Cr3VO7(OH) (Pm) by HSE06 => calculated band-gap energy 0.0 eV
LiNi2P2 (I4/mmm) by r²SCAN => calculated band-gap energy 0.0 eV
CuSeO4 (P21/m) by HSE06 => calculated band-gap energy 3.8 eV
AlPO4 (Cmcm) by GW (G0W0@r2SCAN) => calculated band-gap energy 9.0 eV [measured: AlPO4 (phase not stated): optical gap = 8.1 eV]
Ac2ThTe4 (I-42d) by HSE06 => calculated band-gap energy 0.0 eV
NaRaAs (P-62m) by DD-r2SCANH with spin-orbit coupling => calculated band-gap energy 1.3 eV
Pd2AgZn (P4/mmm) by r²SCAN => calculated band-gap energy 0.0 eV
Cu2ZnB2S5 (C2) by HSEsol => calculated band-gap energy 2.8 eV
Ni3SiAs5 (P2/m) by r²SCAN => calculated band-gap energy 0.0 eV
Rb2SnI (I-42m) by r2SCAN+rVV10 => calculated band-gap energy 1.0 eV
LaScS3 (Pnma) by HSE06 => calculated band-gap energy 2.8 eV
CsKFe4O7 (P312) by HSE06 => calculated band-gap energy 3.3 eV
BaPbAu4S4 (C2) by HSE06 => calculated band-gap energy 2.6 eV
Re7CoN2 (C2/m) by r²SCAN => calculated band-gap energy 0.0 eV
Fe3Co3Ge2 (P-4m2) by r2SCAN+rVV10 => calculated band-gap energy 0.0 eV
MgNi(CO3)2 (R-3) by r²SCAN => calculated band-gap energy 3.2 eV